Computed values

Task: estimate the MS2 result for LiNbO3 (Pnma) (remark: doubtful: it includes the strain energy of another functional's geometry).
Answer: ΔE relative to R3c 75.93 meV atom⁻¹

Q: What does MACE-MPA-0+D3(BJ) (machine-learned potential) give for lithium tantalate (LiTaO3) (P4/mbm)?
A: The ΔE relative to R3c is 108.7 meV atom⁻¹.